Calculated properties

DFT-PBEsol predicts that ordered Sn0.5Ge0.25Si0.25O2 (No. 160) has a harmonic mean of the directional hole effective masses of 2.811 m_e.
LAK predicts that Ge3N4 (trigermanium tetranitride) (No. 159) (remark: doubtful) has a harmonic mean of the directional hole effective masses of 1.447 m_e.
vdW-DF-cx gives Li2ZnSnS4 (I-4) a harmonic mean of the directional hole effective masses of 0.555 m_e.
LDA (VWN) predicts that LaGaO3 (Imma) (remark: doubtful) has a harmonic mean of the directional hole effective masses of 1.531 m_e.
optB86b-vdW predicts that Sc3AlN4 (Pm) has a harmonic mean of the directional hole effective masses of 0.415 m_e.
AM05 predicts that CsPbI3 (caesium lead iodide) (No. 140) has a harmonic mean of the directional hole effective masses of 0.225 m_e.
DFT-r2SCAN gives ordered Cd0.2Hg0.2Zn0.6Se (No. 44) a harmonic mean of the directional hole effective masses of 0.206 m_e.
rev-vdW-DF2 gives SnPb2O3 (No. 11) (-2.4% uniaxial strain along [100]) a harmonic mean of the directional hole effective masses of 1.335 m_e, a ΔE vs. the undeformed cell of 1.083 meV atom⁻¹ and a uniaxial stress σ (positive in tension) of -0.513 GPa.